First-principles data

When As2Te2Se (C2/m, No. 12) is calculated with r2SCAN+D4, the net magnetization is 0.00 μB/atom. We ran DFT-r2SCAN on Si2O3Br2 (C2, No. 5) and found that its net magnetization is 0.00 μB/atom.